Within rev-vdW-DF2, AlH3F on the Al-terminated (110) surface of Al3Ti (remark: some starts fell apart, so it may be short-lived) is found to have a q_Bader(ads) of -1.56 e, a work function shift on adsorption at 1 adsorbate per 1.4 nm² of 0.20 eV and a highest harmonic wavenumber of the adsorbate of 1874 cm^-1.
Within HSE06 ΔSCF on r2SCAN+rVV10 geometries, a Ga atom (in CH4GaO; bonded to C and O, and to 2 O of the surface) of the adsorbed product of the step O-GaMe2* + H2O → O-GaMe(OH)* + CH4 (earlier: GaMe3 binds at O-H and loses Me as CH4) on OH-terminated amorphous InGaZnO4 (6.9 OH nm⁻²) (coverage 0.86 per nm²) (remark: not checked against measurements; one small patch, and a learned potential made the glass; the surface is metastable, as it has a lower form; the product may have lower forms) is found to have a ΔEB(Ga 2p3/2) with Ga bonded to 3 C in gas-phase GaMe3 as zero of -0.61 eV.
The reaction RuCpEt(CO)2 → Ru(C5H5)(CO)2* + Et* (opening one of the surface's Si-Si bonds; RuCpEt(CO)2 = dicarbonyl(cyclopentadienyl)(ethyl)ruthenium) on Si(100)-(2×1):H with one H per dimer atom (1.18 nm² cell) was studied in r2SCAN+rVV10 (remark: not checked against measurements), where its ΔE_rxn (separated reactants → adsorbed products) equals -1.31 eV.
Be on In's site at the coherent twin boundary on (111) in InAs in F-43m (a rotation twin, charge -1) was studied in r2SCAN, where its net atomic charge of Be from Bader analysis, site nearest the fault plane equals 1.57 e, its nearest-neighbor distance of Be on the site nearest the fault plane equals 2.339 angstrom, its Bader charge of Be far from the fault equals 1.57 e and its nearest-neighbor distance of Be far from the fault equals 2.337 angstrom.
Within optB88-vdW//r2SCAN+rVV10, a full inhibitor layer of N,N-dimethylaniline (bound by PhNMe2 → C8H10N* + ½ H2) on TiN (100), bare (1.78 nm² cell, 2.2 molecules per nm²) (remark: r2SCAN+rVV10 missed its lab check on layers' densities and losses; its electronic state is in doubt) is found to have a mean per-molecule reaction energy (ΔE) of -0.85 eV and a ΔE_rxn for re-adsorbing the most weakly bound molecule of -1.14 eV.
Within PBEsol with a finer k-mesh on r2SCAN+rVV10 geometries, a (001)-oriented ferroelectric PbTiO3 film (P4mm) sandwiched between short-circuited ruthenium-terminated RuAl(001) electrodes (17 cation planes thick, ending in TiO2, CsCl-type RuAl strained to fit the film, abrupt single-domain model) (remark: the same calculation in HSE06 missed its lab check; the electrode is strained by up to 8.0%; carriers spilled into the film in r2SCAN+rVV10, so barriers and fields reflect a pinned band edge, not the interface) is found to have an EC − EF at the interface that the polarisation points away from of 0.48 eV, a Schottky barrier for electrons ΦBn (P toward the contact) of -0.19 eV, a depth of the valence-band maximum below the electrode Fermi level (P away from the interface) of 1.18 eV and a hole SBH at the interface on the head side of the polarization vector of 1.85 eV.
A C atom (in C4H10Ga; bonded to 2 H, C and Ga, and to Al of the surface) of reacted GaEt3 (split into C4H10Ga (on Al and O) and C2H5 (on Al)) on bare α-Al2O3(0001) (coverage 0.73 per nm²) was studied in r2SCAN ΔSCF on r2SCAN+rVV10 geometries (remark: not checked against measurements; other products may be lower), where its core-level C 1s binding-energy shift (relative to C bonded to 2 H, C and Ga in gaseous GaEt3) equals 0.05 eV, its initial-state part of the C 1s shift (relative to C bonded to 2 H, C and Ga in gaseous GaEt3) equals 0.97 eV and its final-state (screening) part of the C 1s shift (relative to C bonded to 2 H, C and Ga in gaseous GaEt3) equals -0.92 eV.
Within rev-vdW-DF2//r2SCAN+rVV10, the reaction HF(g) → HF(surface, split or whole) on initially bare amorphous HfO2, after adsorbing 2.5 HF per nm² (1.20 nm² cell) (remark: not checked against measurements; a rebuilt layer, which a real surface needn't reach; one patch of a glass that a learned potential made) is found to have an average ΔE of reaction over the coverage range from zero to the present coverage of -1.97 eV and an incremental reaction energy, averaged from 0.8 per nm² up to this coverage of -1.67 eV.
Ru at the coincidence interface of Mo(110) with O-terminated α-quartz SiO2(0001) (one solute atom per 1.19 nm², matched at 17:6 surface cells, rotated by 4.7°, SiO2 strained by -0.9% and -4.3%) was studied in PBEsol (remark: the same calculation in r2SCAN missed its lab check; an idealized interface, with no sites tried inside the SiO2; the partner has distorted; the conductor would break within itself first; the fracture surfaces are metastable; the bare oxygen-rich face may have a lower form), where its solute-induced change in the work of separation per solute atom in the Rice-Wang model, solute on the Mo side after fracture (negative = embrittling) equals -1.22 eV.
The reaction Si-CH3 + CH3OH → Si-OCH3 + CH4 of one molecule with one Si-CH3 bond in hydrogenated amorphous silicon carbon nitride (SiCN:H) with 39 at.% H (model composition Si36N22C28H54) (at one 1.86 Å bond picked for a low product, with the attacked Si bonded to 1 H, 2 N and 1 C, and the leaving C to 3 H and 1 Si at angles of 105°, 107° and 120° to the bond) was studied in rev-vdW-DF2 on r2SCAN+rVV10 geometries (remark: not checked against measurements; the glass is a bond-switching model), where its energy of the unreacted molecule adjacent to the bond vs. the isolated molecule and guest-free glass equals -0.32 eV.
the gas-phase ion-pair formation e⁻ + ZnCl2(NCMe) → ZnCl(NCMe)⁺ + Cl⁻ + e⁻ (NCMe: acetonitrile) was studied in ωB97M-V//ωB97X-D3(BJ) (remark: not checked against measurements), where its thermodynamic threshold (T = 0 K) equals 6.79 eV.
Within r2SCAN+rVV10, the reaction Si-O + HF → Si-F + H-O of one molecule with one Si-O bond in amorphous SiO2 (densified) (at one 1.63 Å bond picked as typical, with the attacked Si bonded to 4 O, and the leaving O to 2 Si at an angle of 148° to the bond, before the molecule comes) (remark: the glass is a bond-switching model) is found to have a q_Bader(attacked Si) of 3.26 e and a partial charge (Bader) on the leaving O of -1.64 e.
Within RPBE on rescaled r2SCAN geometries, a free-standing [100] nanowire (d = 1.58 nm) of AlPt in #198 (66 atoms per repeat, as Al33Pt33) (remark: this method missed its lab check on elements' work functions) is found to have a WF of 4.44 eV.
Within r2SCAN+rVV10 on rev-vdW-DF2 geometries, an ordered monolayer of the phosphonic acid C4H11O3P (R-PO(OH)2 → RPO3* + H2, R = butyl) on pristine Cu(100) (remark: this kind of calculation missed its lab check) is found to have a SAM packing density with the lowest energy per adsorbate (3.94 vs 4.51 vs 5.26) of 3.94 molecules/nm².
An O atom (bonded to 1 In, 1 Ga and 2 Zn; 3.87 Å from the defect) at interstitial H (charge +1; as a hydroxyl; nearest metals Zn at 2.5 Å, Zn at 2.5 Å, In at 2.5 Å, Ga at 2.8 Å and Ga at 2.8 Å) in non-crystalline In–Ga–Zn oxide with [In]:[Ga]:[Zn] = 4:2:3 was studied in LAK on r2SCAN geometries (remark: such values missed their lab check; a learned potential made the glass), where its C_Q(¹⁷O) equals 1.45 MHz.
Within r2SCAN+rVV10, Hf0.5Zr0.5O2 with the monoclinic P21/c crystal structure (clamped to the polar phase's (011) plane at 0% biaxial strain, in its own lowest orientation, one quasi-random Hf16Zr16O64 cell) is found to have a cell volume normalised by the number of cation sites of 36.03 Å^3 and an in-plane film stress, averaged over the two in-plane directions (tensile > 0) of 10.7 GPa.
Within r2SCAN, a peroxide O-O bond arising from self-trapping of holes (net charge +2) in the amorphous Ga2O3 network (charge +2, as a peroxide ion, with O bonded to Ga at 1.88 Å, Ga at 2.02 Å, and O bonded to Ga at 1.89 Å) (remark: a learned potential made the glass) is found to have an oxygen–oxygen bond length of 1.485 angstrom, a highest harmonic frequency from a partial Hessian of the defect atoms only of 877 cm^-1 and an average partial charge of that oxygen from Bader analysis of -0.69 e.
aqueous [Ru(NO3)(OH)(H2O)4]⁺ (octahedral, doublet, ligand bound by 1 O; ligand, in any protonation state: nitrate) was studied in B3LYP-D4/C-PCM with no outer waters (remark: a structure keeps a stray imaginary mode), where its length of the O–H bond to the most positive H atom equals 0.974 angstrom, its vibrational ZPE equals 348.4 kJ mol⁻¹ and its CN(Ru) equals 6.
Within HSE06, W_i diffusion in ordered Hf0.5Zr0.5O2 in #7 (an ordered alloy, path: the lowest for long-range travel along one line, charge +2) (remark: not checked against measurements) is found to have a barrier height for migration of 3.19 eV.
Within rev-vdW-DF2, CHCHCC(C)O(ads) → CCHCC(C)O(ads) + H(ads) on the Ir(211) surface (remark: not checked against measurements) is found to have an energy of reaction with all species adsorbed separately of -0.03 eV.
Within a mean-field microkinetic model on optB88-vdW//rev-vdW-DF2 (worse than guessing on published processes), two-step (AB) thermal ALD of Mo on single-crystal Mo(110), A = MoF6, B = CH3OH (doses: 10 Pa for 2 s then 100 Pa for 10 s, with 5 s purges) (remark: this model missed its lab check; saturation is unsure, as dense layers rebuild the surface; no growth of Mo, with solid MoF3 favoured; that may be false, as this functional puts deposition too far uphill) is found to have a net number of Mo atoms deposited per unit area per cycle at 100 °C of 0.00 atoms/nm² and a net number of Mo atoms deposited per unit area per cycle at 200 °C of 0.00 atoms/nm².
Within vdW-DF2, AlMe2Cl adsorbed on the bare IrO2(110) surface (coverage 0.83 per nm², intact) (remark: the same calculation in r2SCAN+rVV10 missed its lab check; the thin slab distorts; at best metastable, as a reacted form is lower in r2SCAN+rVV10) is found to have an energy of adsorption from one-half of an isolated [(CH3)2AlCl]2 molecule of -2.28 eV.
Ca/Ti co-substituted wurtzite GaN with cation-site fractions of 8.33% Ca and 8.33% Ti ((0001) film at +2% biaxial strain, one quasi-random Ga40Ca4Ti4N48 cell) was studied in PBEsol (remark: not checked against measurements), where its k_t² equals 6.2 %.
An In atom (bonded to 5 O; 3.40 Å from the defect) at interstitial H (charge -1; as H on metal; nearest metals In at 1.8 Å, Ga at 1.9 Å, Zn at 3.3 Å, In at 3.4 Å and In at 3.4 Å) in amorphous In-Ga-Zn oxide (In:Ga:Zn = 2:2:1) was studied in r2SCAN (remark: not checked against measurements; a learned potential made the glass; usually not the lowest form at this charge; includes a lasting rearrangement of the glass; without the cell's charged background, about 0.2 eV higher per unit of positive charge; with the core hole its sign may differ), where its initial-state chemical shift of the In 1s binding energy from its mean in the defect-free film equals 0.13 eV and its initial-state contribution to the In 1s binding energy shift, referenced to the same atom with no defect present equals -0.01 eV.
a freestanding ZrO2 membrane with (110) faces and 7 cation layers, derived from the monoclinic P21/c polymorph (bare) was studied in HSE06 on r2SCAN+rVV10 geometries (remark: not checked against measurements), where its surface formation energy (mean of both faces) equals 1.56 J m-2, its ΔE_tot w.r.t. the bulk P21/c phase equals 535.9 meV per cation and its abs. face-to-face vacuum-level offset equals 0.06 eV.
Within ωB97M-V//ωB97X-D3(BJ), the homogeneous gas-phase silylation step SiCl4 + Si2H6 → SiH3SiCl3 + SiH3Cl (remark: not checked against measurements) is found to have a molar reaction enthalpy ΔrH at T = 298 K of -1.9 kJ mol⁻¹, a Gibbs free energy change for the reaction at 100 °C and 1 bar of -8.5 kJ mol⁻¹, a Gibbs free energy change for the reaction at 200 °C and 1 bar of -9.8 kJ mol⁻¹, a Gibbs free energy change for the reaction at 300 °C and 1 bar of -10.9 kJ mol⁻¹ and a Gibbs free energy change for the reaction at 400 °C and 1 bar of -12.0 kJ mol⁻¹.
Within r2SCAN, an In atom (bonded to 4 O at 2.02 to 2.21 Å) in amorphous In-Ga oxide (In:Ga = 2:1) (defect-free, quenched sample 1) (remark: such values missed their lab check, which had only other elements; a learned potential made the glass) is found to have a C_Q(¹¹⁵In) of -376 MHz and an asymmetry ηQ of the quadrupole coupling tensor of 0.61.
Within r2SCAN ΔSCF on r2SCAN+rVV10 geometries, a surface Co atom (bonded to 9 Co, and to 3 C of the adsorbate; 0.3 Å above the adsorbate-free surface's top heavy atom) beside intact adsorbed hexafluorobutadiene on pristine Co(0001) (coverage 1.19 per nm²) (remark: its lab check passed, but had no case like this; about the mean of a spin-split line) is found to have a XPS chemical shift of Co 2p3/2 from the substrate component of 0.10 eV, a Co 2p3/2 XPS shift due to initial-state effects, measured from the substrate's own peak of -0.08 eV and a final-state (screening) contribution to the Co 2p3/2 binding energy shift from the substrate line of 0.18 eV.
Within PBE0-D3(BJ)//ωB97X-D3(BJ), the reaction Ni(CO)(PH3)(g) → Ni(PH3)(g) + CO(g) (remark: not checked against measurements) is found to have a bond strength (BDE, 0 K) of 2.24 eV.
a (001)-stacked superlattice of MgO and BeO, both in the sodium chloride structure (5 and 1 cation planes in turn, stress-free, space group P21, pseudocubic axes a ≤ b) was studied in PBEsol on r2SCAN+rVV10 geometries (remark: this method missed its lab check; functionals give different space groups), where its a-axis high-frequency permittivity ε∞ equals 3.15, its electronic dielectric constant ε∞ along b equals 3.16 and its c-axis electronic dielectric constant equals 3.21.
the reaction NOI(g) + e⁻ → NO(g) + I⁻(g) was studied in r2SCAN-D4//ωB97X-D3(BJ) (remark: not checked against measurements), where its thermodynamic threshold (T = 0 K) equals -2.00 eV.
Al-site Pt in 2H-AlN (charge -3, Pt relaxed off the site, no free-carrier scattering, 1e20 defects/cm³, averaged over directions) was studied in r2SCAN + T-matrix and Boltzmann transport (remark: this method missed its lab check on dopants that give free carriers), where its lattice thermal conductivity at 300 K with defect scattering from the mass difference only equals 120 W/(m·K).